{"formula": "TiNiSi₄", "sg": "Amm2, No. 38", "case": "at 7.5 GPa", "xc": "DFT-LDA", "remark": "doubtful: the average over energy may be far from the value at the Fermi level itself, and can even change the other way", "DOS within ~0.2 eV of E_F [states/eV per atom]": 0.551}
{"formula": "Pb2HfTiO6", "sg": "Imm2", "xc": "DFT (PBEsol)", "D_calc [g cm⁻³]": 9.331, "mean nearest-neighbor separation [angstrom]": 2.041, "unit-cell parameter a [angstrom]": 5.694, "b lattice parameter [angstrom]": 8.003, "lattice parameter c [angstrom]": 5.755, "average of the 6 shortest interatomic distances from the Hf site [angstrom]": 2.074}
{"formula": "high quartz (silicon(IV) oxide)", "case": "+2.4% uniaxial strain along [1-100]", "xc": "Vashishta (force field)", "strain-induced change in total energy [meV atom⁻¹]": 1.651, "tension-positive uniaxial stress [GPa]": 1.649}
{"formula": "Mn₂PBr", "sg": "P3m1, No. 156", "xc": "DFT (PBEsol)", "remark": "not the ground state", "DOS within ~0.2 eV of E_F [states/eV per atom]": 0.623, "average v_F [10⁵ m/s]": 2.090, "electron spin polarization in an energy window around E_F [%]": -63.83, "maximum spin magnetic moment on a single atom [μ_B]": 3.839}
{"formula": "Au3Ag3Sn2", "sg": "P-6m2", "xc": "DFT (PBEsol)", "mean atomic volume [Å³ per atom]": 18.4}
{"formula": "Si (elemental silicon)", "sg": "I4̄3m, No. 217", "case": "+3.6% uniaxial strain along [001], other dimensions held", "xc": "DFT (PBE)", "mean nearest-neighbor separation [angstrom]": 2.384, "shortest bond length from Si to its first coordination sphere [angstrom]": 2.374, "largest Si–ligand distance in the first coordination shell [angstrom]": 2.446}
{"formula": "Mo₃Zr₂N₅", "sg": "R3̄m, No. 166", "xc": "DFT-LDA", "mean atomic volume [Å³ per atom]": 10.4}
{"formula": "Ge2SSe", "sg": "Pmn21", "case": "+2.4% shear strain between [100] and [001]", "xc": "DFT (PBE)", "remark": "doubtful: it includes the strain energy of another functional's geometry", "strain-induced change in total energy [meV atom⁻¹]": 1.281}
{"formula": "TaSnS₄", "sg": "P2/m, No. 10", "case": "on the lattice of TaPtS4", "xc": "r2SCAN+rVV10", "DOS within ~0.2 eV of E_F [states/eV per atom]": 0.367}
{"formula": "WMoN₂", "sg": "P3̄m1, No. 164", "xc": "SevenNet-l3i5 (machine-learned potential)", "G_VRH [GPa]": 123.1, "Hill-averaged Young's modulus [GPa]": 327.3, "elastic stiffness coefficient c11 [GPa]": 472.5, "elastic stiffness coefficient c12 [GPa]": 246.7, "elastic stiffness coefficient c13 [GPa]": 210.6, "elastic stiffness coefficient c33 [GPa]": 617.8}
{"formula": "In₃AsSb₂", "sg": "Imm2, No. 44", "case": "-0.75% uniaxial strain along [100]", "xc": "DFT (PBE)", "remark": "without LO-TO splitting", "ω_max(Γ) [cm⁻¹]": 197}
{"formula": "ZnMnTe2", "sg": "C2/m", "xc": "MACE-MPA-0 (machine-learned potential)", "B_0 [GPa]": 50}
{"formula": "InAl₂GaSe₆", "sg": "Cm, No. 8", "xc": "DFT (PBE)", "remark": "doubtful", "electron effective mass m* [m₀]": 0.18}
{"formula": "Zn₃PSb", "sg": "Pmm2, No. 25", "case": "+2.4% biaxial strain in the (001) plane", "xc": "DFT (PBE)", "DOS within ~0.2 eV of E_F [states/eV per atom]": 0.180}
{"formula": "MgCdS₂", "sg": "P3m1, No. 156", "case": "at 4 GPa", "xc": "HSE06 hybrid DFT", "theoretical smallest direct gap [eV]": 3.404}
{"formula": "Cd₂SSe", "sg": "P3m1, No. 156", "case": "-4.5% biaxial strain in the (0001) plane, other dimensions held", "xc": "MACE-MPA-0 (machine-learned potential)", "remark": "without LO-TO splitting", "ω_max(Γ) [cm⁻¹]": 279}